With r2SCAN+rVV10, we obtain for a free-standing (001) film of 6 cation layers cut from monoclinic (P21/c) HfO2 (2×1 cell, bare, doped with 1 Ba for Hf and 1 O vacancy per 53 Å² cell, dopants in the middle layers) (remark: not checked against measurements) a dopant solution energy per Ba atom, rock-salt BaO consumed and monoclinic HfO2 released of 2.299 eV per Ba and an unsigned change in vacuum-level step relative to the undoped film of 0.11 eV.
Calculations on a polar o-phase (Pca21) ZrO2 (100) film with 6 layers of metal ions and vacuum on both sides (polar axis c, 1×2 cell, bare, doped with 1 Ba for Zr and 1 O vacancy per 51 Å² cell, dopants in the middle layers) with LDA on r2SCAN+rVV10 geometries (remark: not checked against measurements) yield a dopant solution energy per Ba atom, rock-salt BaO consumed and monoclinic ZrO2 released of 1.216 eV per Ba and an unsigned change in vacuum-level step relative to the undoped film of 0.75 eV.